Si on Ge's site next to interstitial H in diamond-cubic Ge (Fd-3m) (in its lowest form at each charge) was studied in r2SCAN, where its lowest eigenvalue of the elastic dipole tensor in charge state -1, with the Fermi level at the VBM (positive for lattice expansion) equals -1.0 eV, its P2 (principal elastic dipole components ordered P1 ≤ P2 ≤ P3, positive = expansive), q = -1, EF = E_VBM equals 0.8 eV and its elastic dipole tensor, max. principal value (q = -1, EF at VBM, > 0 for expansion) equals 0.8 eV.
Within r2SCAN+rVV10, Bi_3 on Ru(0001) with 1 ML of H in fcc hollows (lowest-energy 2D structure, lying flat) is found to have a shortest Bi-Bi bond length in the cluster of 3.25 Å, a shortest adsorbate–Ru(surface) distance of 2.70 Å, a net Bader charge of the cluster of 0.93 e, a sum of the Hirshfeld spin moments of the cluster atoms of 0.0 μ_B and an adhesion energy from a single-point free-cluster reference at the supported geometry (positive if bound) of 5.04 eV.
interstitial O in a non-crystalline In-Ga-Zn mixed oxide (In:Ga:Zn = 1:2:1 by moles of metal) (at a site where it rests at charge 0 as a peroxide ion, with O bonded to In at 2.11 Å, In at 2.21 Å, and O bonded to Zn at 2.03 Å, Zn at 2.21 Å, In at 2.25 Å) was studied in HSE06 (relaxed in HSE06) (remark: a learned potential made the glass; not checked against measurements, and a related check on crystals missed; one site in one model), where its (-/0) CTL below the CBM equals 0.15 eV, its (2-/-) CTL below the CBM equals 1.44 eV, its (2-/0) CTL above the VBM equals 2.03 eV, its (-/0) CTL above the VBM equals 2.67 eV and its (2-/-) CTL above the VBM equals 1.38 eV.
Within r2SCAN on r2SCAN+rVV10 geometries, a Cl atom (in Cl3Ti; bonded to Ti) of the adsorbed product of the step O-H* + TiCl4 → O-TiCl3* + HCl on hydroxylated hexagonal La₂O₃(0001) surface at a coverage of 10.0 OH nm⁻² (0.83 nm⁻² coverage) (remark: one of several forms of this termination; the surface is metastable, as it has a lower form; the product may have lower forms) is found to have a net Bader charge of the chlorine atom in the ground state of -0.69 e.
Within PBEsol, the band of the Al-O stretch of OH bonded to Al (one mode per cell) at the reacting site after the step O-H* + HfCl4 → O-HfCl3* + HCl on amorphous Al₂O₃ surface model (OH coverage = 7.2 nm⁻²) (computational cell 1.1 nm² in area) (remark: not checked against measurements; one small patch, and a learned potential made the glass; other bonds also changed, which the equation doesn't show; the product may have lower forms) is found to have an absolute IR intensity A per cell (E-field perpendicular to the surface) of 3.5 km/mol.
the reaction SiHI* → SiI* + H* on Si/Ti-terminated Ti5Si3(0001) was studied in RPBE//rev-vdW-DF2 (remark: not checked against measurements; the program warned about an electronic state), where its reaction energy for separately adsorbed reactants and products equals -0.52 eV.
A Zn atom (bonded to 4 O; 2.79 Å from the defect) at an O vacancy with one H 3.5 Å away (charge -1; as H on metal; the missing O was bonded to 1 In and 3 Zn; the metals nearest to the vacant site are Zn at 1.5 Å, Zn at 2.0 Å, Zn at 2.1 Å, In at 2.1 Å and In at 3.5 Å) in amorphous ternary oxide containing indium and zinc in a mole ratio of 1 to 3 was studied in r2SCAN (remark: such values missed their lab check; a learned potential made the glass; it may ionize in a larger cell; metals trap two of the electrons, and in HSE06 such forms are almost never as stable as charge +1), where its nuclear quadrupole coupling constant C_Q of ⁶⁷Zn equals 30.4 MHz and its EFG tensor asymmetry equals 0.41.
A Zn atom (bonded to 5 O; 2.41 Å from the defect) at interstitial H (charge -1; as a hydroxyl; nearest metals Zn at 2.4 Å, Ga at 2.4 Å, In at 2.6 Å, In at 2.8 Å and Zn at 3.0 Å) in amorphous In-Ga-Zn-O (In:Ga:Zn = 2:1:3) was studied in r2SCAN (remark: not checked against measurements; a learned potential made the glass; metals trap two of the electrons, and in HSE06 such forms are almost never as stable as charge +1; without the cell's charged background, about 0.2 eV higher per unit of positive charge; with the core hole its sign may differ), where its initial-state contribution to the Zn 1s binding energy shift from the average over Zn atoms in the defect-free film equals -0.09 eV and its initial-state Zn 1s core-level binding energy shift relative to the same atom in the defect-free structure equals -0.23 eV.
A Ga atom (bonded to 4 O at 1.85 to 1.93 Å) in amorphous In-Ga-Zn oxide (In:Ga:Zn = 1:4:1) (defect-free, quenched sample 8) was studied in HSE06 on r2SCAN geometries (remark: such values missed their lab check; a learned potential made the glass), where its gallium-71 quadrupolar coupling C_Q equals 14.6 MHz.
The (100) face of cubic trinickel silicide (Ni₃Si) (Pm-3m) (L12 structure, 17.3 Å slab, relaxed in the 1×1 cell, cut between atomic planes 1.73 Å apart, with Ni and Si outermost on one side and Ni on the other, on the side cut with Ni and Si outermost, for the Si atom 0.20 Å below the outermost atom) was studied in r2SCAN (remark: r2SCAN probably overstates the clean faces' magnetism), where its z − z_bulk (z along the outward surface normal) equals -0.12 Å, its lateral displacement relative to the bulk-terminated position equals 0.00 Å, its Bader effective charge Q equals 0.30 e, its closest Si-Ni contact equals 2.346 Å and its magnetic moment on the atom equals 0.00 μ_B.
Within PBEsol, Cu randomly substituted for W in cubic tungsten (W) (Im-3m) (3.0 defects per 100 lattice sites) is found to have a typical Cu–Cu NN distance of 5.35 Å, a typical interatomic distance from copper to the closest tungsten atom of 2.71 Å and a typical W–W NN distance of 2.71 Å.
Within PBEsol, Na and Y co-doped wurtzite ZnO (16.7% and 16.7% of cation sites, respectively) (σ = 0, monodomain, single SQS configuration, Zn₃₂Na₈Y₈O₄₈) (remark: not checked against measurements) is found to have a piezoelectric stress constant e31 of -0.34 C m⁻², a piezoelectric stress constant e15 of -0.32 C m⁻² and an effective piezoelectric stress coefficient e31,f of a clamped film of -1.55 C m⁻².
Within PBEsol, the band of the umbrella of CH3 bonded to C (the higher in wavenumber of 2 such; 2 modes per cell) at the reacting site after the step Ru(dmbd)(CO)3 → Ru(dmbd)(CO)2* + CO* (dmbd = 2,3-dimethylbutadiene) on clean Mo(110) (computational cell 1.1 nm² in area) (remark: such values missed their lab check in r2SCAN+rVV10; the product may have lower forms) is found to have an intensity-weighted centroid of the harmonic frequencies of 1341 cm-1.
Ir diffusion in bulk fcc Rh was studied in PBEsol (remark: the same calculation in r2SCAN missed its lab check), where its ΔE_sub of Ir relative to the most stable Ir state there equals 0.00 eV and its ΔE(Ir_Rh–V_Rh) vs. the lowest-energy Ir configuration there equals 2.02 eV.
Within r2SCAN+rVV10, the reaction N(surface) + 3 HF(g) → 3 F(surface) + NH3(g) on F-modified GaN(0001) surface (3 F per 4 top Ga) after exchanging 5.7 N per nm² for 3 F each (periodic surface cell, 1.05 nm² in area) (remark: not checked against measurements; a rebuilt layer, which a real surface needn't reach; the polar slab has an unscreened field) is found to have a ΔEr averaged over coverage from 0 to this value of -2.64 eV and a mean energy of reaction for raising the coverage from 3.8 per nm² to this value of -2.01 eV.
A Ga atom (bonded to 4 O; 2.54 Å from the defect) at interstitial H (charge +1; as a hydroxyl; nearest metals Ga at 2.4 Å, Ga at 2.5 Å, Ga at 2.5 Å, Zn at 3.0 Å and Ga at 3.1 Å) in amorphous ternary oxide containing gallium and zinc in a mole ratio of 5 to 1 was studied in LAK on r2SCAN geometries (remark: such values missed their lab check; a learned potential made the glass), where its gallium-71 quadrupolar coupling C_Q equals 24.0 MHz.
Within PBEsol on rescaled r2SCAN geometries, one fluorine atom introduced into the amorphous Ta₃₆Si₁₄N₅₀ structure (mean over sampled cells, zero-point vibrations neglected) (remark: not checked against measurements; a cell of the glass isn't fully settled; the settled glass's own saddles weren't calculated, which makes the barrier unsure; for H in metallic glasses such barriers are mostly above the measured ones; a learned potential made the glass) is found to have a permeation activation energy (per atom, referenced to gas-phase F₂) of -1.37 eV.
Within ωB97M-V/SMD//B3LYP-D4, Sc–O bond cleavage in the scandium silicate cluster model Sc(OH)₂(H₂O)–OSi(OH)₃ by aqueous H₂O₂ with the reagent's O–O bond left intact (extra explicit waters: 3, etchant: 1 M, path: new group binds to the metal first) (remark: this method missed its lab check; includes the metal's uptake of water; the metal may hold too few waters; forms with a further bridge, which can be much lower, were left out) is found to have a Gibbs free energy of the reactant complex relative to the separated reactants at 25 °C of -52.7 kJ mol⁻¹, an activation free energy from the separated reactants to the first transition state (Sc–O bond formation) at 25 °C of -19.0 kJ mol⁻¹, a ΔG for forming the first intermediate, with the bond unbroken and a new non-water ligand on the metal, from the separate reactants at 25 °C of -39.6 kJ mol⁻¹, a Gibbs free energy of TS2 (2 H transfers) relative to the separated reactants at 25 °C of -18.5 kJ mol⁻¹, a G_rel of intermediate 2 after coordination of a new non-water ligand to the metal and before bond cleavage (25 °C, reference: separated reactants) of -55.2 kJ mol⁻¹ and a Gibbs free energy of TS3 (2 H transfers) relative to the separated reactants at 25 °C of -19.9 kJ mol⁻¹.
the first transition state in the aqueous cleavage of the Si-F bond of Si(OH)3-F by acid hydrolysis with H3O⁺ (2 further explicit waters, etchant at 1 mol/L, associative path; at this point: Si-O forms) was studied in B3LYP-D4/C-PCM, where its distance between the central Si and the leaving F equals 1.641 Å, its unsigned wavenumber of the imaginary mode equals 95 cm-1, its interatomic distance r(Si-O) for the developing bond equals 2.212 Å and its angle between the forming bond and the leaving-group bond equals 180 °.
An O atom (neighbours In at 2.12 Å (which has 6 O), In at 2.14 Å (6 O), In at 2.16 Å (5 O)) in amorphous-phase In₂O₃ (defect-free, melt-quenched sample 6, broadened by 1 eV, energy scale aligned to the experimental peak of ZnO) was studied in r2SCAN with a full core hole (remark: such values missed their lab check; a learned potential made the glass), where its photon energy at which the O K-edge absorption cross section first reaches 0.25 Mb equals 531.25 eV, its intensity-weighted mean energy of the O K-edge absorption (528–548 eV) equals 537.87 eV, its O K-edge XAS peak position (1st of 2 peaks) equals 533.1 eV and its E_peak (O K-edge XAS, 2nd of 2 peaks) equals 538.3 eV.
Within HSE06, interstitial Pt in cubic BAs (F-43m) is found to have a nearest-neighbor Pt-B distance (charge state +1) of 2.01 Å and a nearest-neighbor Pt-B distance (charge state 0) of 2.04 Å.
An In atom (with a share of the trapped electrons; neighbours O at 2.08, 2.10, 2.11 and 2.20 Å; nearest metal In at 2.86 Å; 2.07 Å from the defect) at an O vacancy (charge 0; the missing O was bonded to 2 In and 1 Zn; nearest metals In at 1.8 Å, Zn at 2.0 Å, In at 2.1 Å, In at 3.5 Å and Ga at 3.5 Å) in amorphous In-Ga-Zn-O (In:Ga:Zn = 4:2:3) was studied in LAK ΔSCF on r2SCAN geometries (remark: not checked against measurements; a learned potential made the glass), where its ΔEB(In 3d) with respect to the pristine-film In average equals -0.33 eV.
the Σ59 (553)[1-10] symmetric tilt grain boundary in fcc Cu (50-site bicrystal supercell, smallest width 2.5 Å, 12 Å between boundaries, stretched along the boundary normal at 0 K with lateral dimensions fixed, 450 eV energy cutoff) was studied in PBEsol (remark: not checked against measurements; usually a few % past an instability), where its highest normal stress reached in ideal tensile deformation equals 19.2 GPa.
C on O's site in β-Ga2O3 (C2/m) (threefold (two tetrahedral Ga neighbors) O site, charge -1, 1 unpaired electron, no free-carrier scattering, 1e20 defects/cm³, averaged over directions) was studied in PBEsol (partly with r2SCAN force constants) + T-matrix and Boltzmann transport (remark: the same calculation in r2SCAN missed its lab check on dopants that give free carriers; the defect's scattering is probably a little low; leaves out scattering by the defect's spin or reorientation), where its κL at 200 K equals 26.0 W/m·K, its κL at 400 K equals 11.7 W/m·K and its κL at 600 K equals 7.62 W/m·K.
The reaction Ge-O + HBr → Ge-Br + H-O of one molecule with one Ge-O bond in vitreous GeO₂ (one bond selected for low ETS, r = 1.75 Å, CN(attacked Ge) = 4 O, CN(leaving O) = 2 Ge, θ(Ge–O–Ge) = 127°) was studied in r2SCAN on r2SCAN+rVV10 geometries (remark: the same calculation in r2SCAN+rVV10 missed its lab check on reaction energies; a learned potential made the glass), where its E(product) − E(empty glass) − E(free molecule) equals -0.60 eV.
Within HSE06, the Mn_Zr defect in monoclinic zirconia (charge 0, spin 3/2, about C1 symmetry, nucleus: O with 1 Mn at 1.93 Å and 2 Zr at 2.18 to 2.21 Å, 1.93 Å from the atom with the most spin) is found to have a ¹⁷O isotropic hyperfine coupling constant of 2.08 MHz, a ¹⁷O dipolar hyperfine coupling T (A∥ = a_iso + 2T) of 5.15 MHz, a ¹⁷O NQCC of -5.91 MHz, an asymmetry parameter of the electric-field-gradient (EFG) tensor of 0.24, a local spin population from Voronoi analysis of -0.021 electrons and a spin-up minus spin-down s occupation in the atom's PAW sphere of -0.001 electrons.
the H-transfer step from adsorbed CH₃N(CH₃)CH₂CH(O)N(CH₃)CH₃ to the Co(0001) surface, CH₃N(CH₃)CH₂CH(O)N(CH₃)CH₃* → CH₃N(CH₃)CH(O)CHN(CH₃)CH₃* + H* was studied in r2SCAN+rVV10//rev-vdW-DF2 (remark: the same calculation in rev-vdW-DF2 missed its lab check), where its reaction barrier measured from the adsorbed reactant equals 1.32 eV.
An O atom (bonded to 2 Ga and 2 Zn; 3.24 Å from the defect) at an O vacancy holding two H (charge +2; as one H on metal and a hydroxyl; the missing O was bonded to 2 Ga and 1 Zn; nearest metals Ga at 1.8 Å, Zn at 2.2 Å, Ga at 2.9 Å, Zn at 3.1 Å and Ga at 3.2 Å) in amorphous Ga-Zn oxide (Ga:Zn = 1:1) was studied in LAK on r2SCAN geometries (remark: such values missed their lab check; a learned potential made the glass; the sign means little, as η is near 1), where its ¹⁷O QCC (C_Q) equals 3.72 MHz.
Within optB88-vdW//rev-vdW-DF2, the reaction Ni(iPr-amd)2(g) + Al(CH3CH(CH2)CH3)3(g) → NiAl(s) + HiPr-amd(g) + 2 CH3C(CH2)CH3(g) + CH3CHCH2(g) + 2 CH3CCH(g) + CH3CN(g) + HCN(g) + 9/2 H2(g) (HiPr-amd: N,N'-diisopropylacetamidine, iPr-amd: N,N'-diisopropylacetamidinate) (remark: this method missed its lab check, putting depositions too far uphill) is found to have a reaction energy (electronic) of 8.34 eV, a reaction free energy ΔG(T = 200 °C, pi = 1 bar for each gas) of -0.86 eV, a reaction free energy ΔG(T = 300 °C, pi = 1 bar for each gas) of -2.47 eV and a reaction free energy ΔG(T = 400 °C, pi = 1 bar for each gas) of -4.08 eV.
Within HISS, the (Ge_Al + Va_N) complex in aluminum nitride (AlN) (total magnetization (μB): 0 for q = -2, 1 for q = -3) (remark: such values missed their lab check) is found to have a photoluminescence linewidth at 0 K for recombination of a valence-band hole with the defect in charge state -3 of 0.44 eV.
Within RPBE on rescaled rev-vdW-DF2 geometries, a single Cu_Si defect in the first atomic layer of TiSi(210) (Si/Ti termination) (lattice parameters b < c < a) (remark: the same calculation in rev-vdW-DF2 missed its lab check on pure metals) is found to have a substitution energy of Cu for Si relative to bulk Cu and bulk Si of 1.91 eV and a solute segregation energy (zero at the corresponding site 5.0 Å deep, negative where this site is more stable) of 0.64 eV.
Within TASK on r2SCAN geometries, Ge (Fd-3m) with Mg on 1.56% of the Ge sites (6.8×10²⁰ cm⁻³) (periodic array of neutral dopants, at the undoped r2SCAN lattice, no spin-orbit coupling, conduction band edge taken at L) (remark: not checked against measurements) is found to have an Ec(Γ) − E_CBM in the undoped host of -0.077 eV, a doping-induced change in the conduction valley offset EΓ − Ec of 0.017 eV, an undoped-host conduction valley offset from the CBM at 0.81 along Γ→X of 0.439 eV and a Δ-valley shift with respect to the CB edge due to doping (valley at 0.81 of Γ→X) of -0.026 eV.